First-principles data

The (110) surface plane of V4MoIr5 [P4/mmm, No. 123] (t_film = 7.7 Å) was studied in r2SCAN, where its mean NN distance equals 2.552 Å, its film thickness (nucleus to nucleus) equals 5.708 Å and its shortest interatomic distance equals 2.510 Å.
Within PET-OMAD-S (machine-learned potential), the (010) surface plane of SrPt2SnAs [P2_1/m, No. 11] (t_film = 8.9 Å) is found to have a surface energy of 0.69 J m⁻².
Within r2SCAN, La substituting for Zr in cubic ZrV2O7 [Pa-3, No. 205] (site fraction 1/4) is found to have a substitution energy E_sub of 2.88 eV.
A neutral vacant Pt site (site 3 of 3) in Sc2Pt8As [P4/mmm, No. 123] (supercell size: 33 atoms) was studied in HSE06, where its mean density of states in a window of roughly ±0.4 eV centred on EF equals 0.308 states/eV per atom.
Within N12, Co substituting for Ru in B20 RuSi (site fraction 1/16) is found to have a total magnetization of the cell of 0.998 μB and a largest single-site spin moment (m_max) of 0.562 μB.
Within EAM (force field), W2Mo13 [P-1, No. 2] (remark: without LO-TO splitting) is found to have an ω_max(Γ) of 273 cm⁻¹.
Pb substituting for Al in BeAl2SiN4 [I-42m] (1 in 16) was studied in LAK (remark: doubtful: it includes the strain energy of another functional's geometry), where its substitution energy E_sub equals 8.18 eV.
The (110) surface of Heusler MgNi2In [Fm-3m] (4.3 Å film) was studied in r2SCAN, where its surface energy equals 1.16 J m⁻².